First-principles data

β-Si<sub>3</sub>N<sub>4</sub> (0001) facet functionalized with NH<sub>2</sub> at 6.0/nm² and NH at 6.0/nm², surface N atom (bonded to 2 H and Si, and to Hf of the adsorbate; 0.1 Å above the adsorbate-free surface's top heavy atom) beside the adsorbed product of the step N-Hf(NH2)(NMe2)2* + NH3 → N-Hf(NH2)2(NMe2)* + HNMe2 (earlier: Hf(NMe2)4 binds at N-H and loses NMe2 as HNMe2, then NH3 replaces the grafted group's NMe2 with NH2, releasing HNMe2), surface concentration Γ = 0.67 nm⁻²
functional: r2SCAN ΔSCF on r2SCAN+rVV10 geometries
remark: its lab check passed, but had no case like this; the product may have lower forms
core-level N 1s binding energy (from the vacuum level of the adsorbate-free surface, calibrated to one measured line): 402.63 eV
core-level N 1s binding-energy shift (relative to the substrate's own line): 2.21 eV
initial-state part of the N 1s shift (relative to the substrate's own line): 1.43 eV
final-state (screening) part of the N 1s shift (relative to the substrate's own line): 0.78 eV

α-cristobalite SiO<sub>2</sub>(101) surface with 4.9 single silanol groups per nm², N atom (bonded to 2 C and Al) of intact adsorbed Al(NMe2)3, surface concentration Γ = 0.61 nm⁻²
functional: HSE06 ΔSCF on r2SCAN+rVV10 geometries
remark: its lab check passed, but had no case like this; at best metastable, as a reacted form is lower
core-level N 1s binding energy (from the vacuum level of the adsorbate-free surface, calibrated to one measured line): 403.27 eV